First-principles data

BaLu2O4 (#227)
functional: r2SCAN shifted to the HSE06 gap
refractive index at long wavelengths: 1.90
electronic permittivity: 3.62
refractive index at 589 nm: 1.93
Abbe number: 40
onset of direct absorption at 1 per μm: 4.95 eV
computed onset above band gap: 0.51 eV

La5Ni2Pd5 (#12)
functional: r2SCAN meta-GGA
states at the Fermi level: 0.68 per eV per atom

BaNi2In2 (#12)
functional: r2SCAN meta-GGA
unscreened plasma energy of free electrons: 3.95 eV
least unscreened plasma energy over polarisations: 3.24 eV
lowest plasmon: 10.43 eV
plasmonic quality −ε1/ε2 at 633 nm: 0.42
sunlight absorbed by an opaque piece: 40 %
daylight through a 10 nm film: 36 %

LaCu2Sn2 (#11)
functional: r2SCAN meta-GGA
absorption of a small sphere in water (400 to 700 nm): 16 μm²/μm³
absorption of a small sphere in water (700 to 1350 nm): 6.9 μm²/μm³

Sc6Mn2Sb (#71)
functional: r2SCAN meta-GGA
energy of formation: -0.27 eV per atom

Na5MnS4 (#59)
functional: r2SCAN meta-GGA
gap slope with pressure: 28.2 meV/GPa
computed gap slope with log volume: -0.84 eV
computed least direct gap slope with log volume: -0.84 eV
log moment slope with log volume: 0.17
hydrostatic bulk modulus: 29.9 GPa

Ba3ScTi2O8 (#164)
functional: r2SCAN meta-GGA
mean field temperature: 226 K
Curie Weiss temperature: 215 K

Ba2PtZn7 (#115)
functional: r2SCAN meta-GGA
states at the Fermi level: 0.58 per eV per atom

Ca3PtIn5 (#189)
functional: r2SCAN meta-GGA
wavelength (dip in reflectance): 400 nm
reflectance (dip in reflectance): 48 %

Sr3Ca2Al9 (#166)
functional: r2SCAN meta-GGA
nearest neighbours (Al–Al): 2.68 Å
nearest neighbours (Ca–Al): 3.16 Å
nearest neighbours (Sr–Al): 3.37 Å

Na4LiBr5 (C2/m)
functional: r2SCAN+rVV10
electron mass (at 19° from c): 0.33 m_e
electron mass (across that direction): 0.34 m_e

KZnScCl6 (#163)
functional: r2SCAN+rVV10
band centre from the valence band top (filled shells, Cl 3p): -1.30 eV